Simulation summary

crystal, space group, case, functional, result
Li2AuBi, "F-43m, no. 216", -, rSCAN, density of states within about 0.2 eV of the Fermi energy 0.103 states/eV per atom
ordered Co2Hf0.5Zr0.5Si2, "C2/m, no. 12", "-2.4% biaxial strain in (001), no Poisson relaxation", PBEsol, average nearest-neighbor distance ⟨dNN⟩ 2.309 Å; minimum distance from Hf to its nearest neighbors 2.807 Å; largest Hf–ligand distance in the first coordination shell 3.018 Å
TaInS2, "P-6m2, no. 187", +1.5% axial strain in the [1-100] direction, r2SCAN+SOC, density of states within about 0.2 eV of the Fermi energy 0.305 states/eV per atom; mean Fermi speed 5.319 10⁵ m/s
Na2LiTe3, "Cmcm, no. 63", -, PET-OMat-S (machine-learned potential), V/N 30.7 A^3/atom